Simulation summary

When FeSb2 (space group I4/mcm, no. 140) is calculated with AM05, the net magnetic moment μ is 0.60 Bohr magnetons per atom.
We ran HSE06 on B2 NiMn (space group Pm-3m, no. 221) (uniaxially strained by +0.8% along [110]) and found that its net magnetic moment μ is 2.50 Bohr magnetons per atom.
When NiCr2SnO6 (space group R3, no. 146) is calculated with r2SCAN, the net magnetic moment μ is 0.40 Bohr magnetons per atom.
When CrSnO4 (space group Cmmm, no. 65) is calculated with optB88-vdW+U, the net magnetic moment μ is 0.33 Bohr magnetons per atom.
We ran r2SCAN+D3(BJ)-ATM on Ta2Ti3N5 (space group P-6m2, no. 187) and found that its net magnetic moment μ is 0.28 Bohr magnetons per atom.
We ran optB88-vdW on MoCo5 (space group P-62m, no. 189) and found that its net magnetic moment μ is 0.63 Bohr magnetons per atom.
When Mg2NiPd (space group Fm-3m, no. 225) (fixed Mg2NiCu cell) is calculated with r2SCAN, the net magnetic moment μ is 0.06 Bohr magnetons per atom.
When NbNiCo4 (space group F-43m, no. 216) is calculated with HSE06, the net magnetic moment μ is 1.11 Bohr magnetons per atom.
We ran r2SCAN on Pt8Co2ZnHg (space group I4/mmm) and found that its net magnetic moment μ is 0.48 Bohr magnetons per atom.
When RuNO2F6 (space group Cmmm) is calculated with r2SCAN+D3(BJ), the net magnetic moment μ is 0.30 Bohr magnetons per atom.
We ran r2SCAN-L on MnRhPtIn (space group F-43m, no. 216) and found that its net magnetic moment μ is 1.21 Bohr magnetons per atom.
When Co2CuAl2 (space group Cm) is calculated with optB86b-vdW, the net magnetic moment μ is 0.28 Bohr magnetons per atom.
We ran vdW-DF-cx on Cd3Mn3S2Se4 (space group P-3m1, no. 164) (remark: not the ground state) and found that its net magnetic moment μ is 1.14 Bohr magnetons per atom.
When HfRePtSe6 (space group P3m1) is calculated with r2SCAN, the net magnetic moment μ is 0.29 Bohr magnetons per atom.
We ran AM05 on CaOsO4 (space group I41/a, no. 88) and found that its net magnetic moment μ is 0.00 Bohr magnetons per atom.
When NiSnF6 (space group R-3) (at 10 GPa) is calculated with HSEsol, the net magnetic moment μ is 0.25 Bohr magnetons per atom.